DFT results

formula, space group, theory, compression modulus [GPa]
Fe4RuTa, F-43m, MACE-MPA-0 (machine-learned potential), 161